Computed values

With r²SCAN+rVV10, we obtain for BaTe2 (barium ditelluride) (C2/m, monoclinic) a rigidity modulus of 15.6 GPa, a Young's modulus of elasticity of 38.8 GPa, a Poisson's ratio σ of 0.24, a crystal density of 5.61 g/cm3, a bulk modulus of 24.4 GPa and a universal anisotropy index (5G_V/GR + KV/KR − 6) of 3.4.
Calculations on Fe2AlSi (P4/mmm, tetragonal) with r2SCAN yield a rigidity modulus of 140 GPa, a Young's modulus of elasticity of 349 GPa, a Poisson's ratio σ of 0.25, a crystal density of 6.43 g/cm3, a bulk modulus of 233 GPa and a universal anisotropy index (5G_V/GR + KV/KR − 6) of 0.16.